Calculated properties

L12 Pt3Ag by DFT-r2SCAN (remark: with spin-orbit coupling) -> formation energy with respect to competing phases 56 meV/atom
Sc2PdAl (space group Fm-3m), (110) surface plane by DFT-r2SCAN -> specific surface energy 1.25 J/m2